Simulation summary

At the transition-state theory on rev-vdW-DF2//r²SCAN+rVV10 level, the etch step *TaBr + *Br → TaBr2(g) (the Ta is an adatom, and takes Br from the terrace) on Br-covered Ta(110) (3.3 Br atoms per nm² on the terrace) (1.23 nm² cell) (remark: not checked against measurements; its electronic state is in doubt; the products lie above the transition state; the saddle may be that of another motion) shows a log10 of the first-order rate constant k (s⁻¹) for crossing the barrier at 25 °C of 4.5, a log10 of the first-order rate constant k (s⁻¹) for crossing the barrier at 250 °C of 8.1 and a log10 of the first-order rate constant k (s⁻¹) for crossing the barrier at 600 °C of 10.0.
At the optB88-vdW//rev-vdW-DF2 level, adsorbed cyclo-CH2CH2CH2CH2CH2 on the (100) surface of rhodium (remark: the same calculation in rev-vdW-DF2 missed its lab check on binding energies) shows a ΔG_ads (harmonic approximation, 200 °C, 10 Pa) of 0.39 eV, a ΔG_ads (harmonic approximation, 300 °C, 10 Pa) of 0.63 eV and a ΔG_ads (harmonic approximation, 400 °C, 10 Pa) of 0.87 eV.
At the r²SCAN ΔSCF on r²SCAN+rVV10 geometries level, an N atom (bonded to 2 C and Hf, and to Ti of the surface) of intact adsorbed HfCp(NMe2)3 on anatase TiO2(001) hydroxylated to 4.7 terminal OH groups/nm² (coverage 0.78 per nm²) (remark: its lab check passed, but had no case like this; the real surface's full reconstruction is left out; at best metastable, as a reacted form is lower) shows a N 1s binding energy (referenced to the vacuum level of the adsorbate-free surface, calibrated to one measured line) of 403.80 eV.
At the r2SCAN meta-GGA level, Fe_i at the Frank partial (vacancy type) in cubic silicon in Fd-3m (Burgers vector 1/3⟨111⟩, line along ⟨110⟩, fault plane (111), core structure: 5/7 ring, with every atom fourfold, one defect per 15.4 Å of line) (remark: not checked against measurements) shows a (+1/0) transition level above the bulk valence band maximum for the defect in bulk material of 0.15 eV.
At the r²SCAN+rVV10 level, the band of the antisymmetric C-H stretch of CH3 bonded to N (the lower in wavenumber of 2 such; 5 modes per cell) at the reacting site after the step O-H* + Hf(NMe2)4 → O-Hf(NMe2)3* + HNMe2 on AlN(10-10), with one OH on each top Al and one H on each top N (0.9 nm² cell) (remark: the product may have lower forms) shows a mean length of the bonds involved in the stretch of 1.103 angstrom.
At the G0W0@ωB97X-D3(BJ)//ωB97X-D3(BJ) level, gaseous PH2(OSiMe3) (name: (trimethylsiloxy)phosphine) shows a vertical ionization energy from occupied level 7 (counted from the HOMO, degenerate levels as one) of 13.8 eV, a vertical ionization energy from occupied level 8 (counted from the HOMO, degenerate levels as one) of 14.2 eV, a vertical ionization energy from occupied level 9 (counted from the HOMO, degenerate levels as one) of 14.5 eV, a vertical ionization energy from occupied level 10 (counted from the HOMO, degenerate levels as one) of 14.7 eV, a vertical ionization energy from occupied level 11 (counted from the HOMO, degenerate levels as one) of 14.9 eV and a vertical ionization energy from occupied level 12 (counted from the HOMO, degenerate levels as one) of 15.0 eV.
According to r²SCAN + T-matrix and Boltzmann transport, C replacing In in wurtzite indium(III) nitride in P63mc (charge +1, C relaxed off the site, no free-carrier scattering, averaged over directions) (remark: this method missed its lab check on dopants that give free carriers; the defect's scattering is probably a little low) has a defect concentration n_d that lowers κ_L by 10% at room temperature of 1.3e+18 cm^-3 and a defect concentration n_d that lowers κ_L by 50% at room temperature of 1.8e+19 cm^-3.
According to PW6B95-D3(BJ)//ωB97X-D3(BJ), the gas-phase reaction of Ni(CO)3 with PH3 giving the oxidative-addition product NiH(PH2)(CO)3 (remark: the same calculation in ωB97M-V missed its lab check on transition metals' reaction enthalpies; a species has a lower, rearranged form) has a H(products) − H(reactants) at 298 K of 51.0 kJ mol⁻¹.